Simulation summary

r²SCAN predicts that AgPd$_6$As (space group C2/m) has a bulk resistivity times mean free path along the axis where the product is largest of 14.3 ×10⁻¹⁶ Ω m².
r2SCAN+rVV10 gives C7H8O2 (space group P21/c) a m$_e$* (DOS) of 12 m_e, a N$_c$ at room temperature of 1e+21 per cm³, a splitting between the lowest and second-lowest conduction bands of 0.00 eV, a m$_h$* of 3.4 m_e, a density of states effective mass of holes of 4.0 m_e and a valence band effective density of states N$_v$ at room temperature of 2e+20 per cm³.